[r²SCAN ΔSCF on r²SCAN+rVV10 geometries] clean Cu2O(111) surface, surface Cu atom (bonded to O; 2.8 Å below the adsorbate-free surface's top heavy atom) beside the adsorbed product of the step HfCl4 → HfCl3* + Cl*, areal coverage of 0.81 per square nanometer (remark: its lab check passed, but had no case like this; another termination may be more stable; the surface is metastable, as it has a lower form; the product may have lower forms; less sure, as electrons probably drifted into a level that the hole pulls down; less sure for a transition metal in a compound): Cu 2p3/2 relative binding energy (substrate line set to zero) = 0.01 eV, core-hole screening contribution to the Cu 2p3/2 BE shift relative to the substrate signal = 0.06 eV